At the r2SCAN+rVV10 level, Sn3O4F4 (P2_1/c) shows a modulus of elasticity in shear of 33 GPa and an elastic modulus of 82 GPa.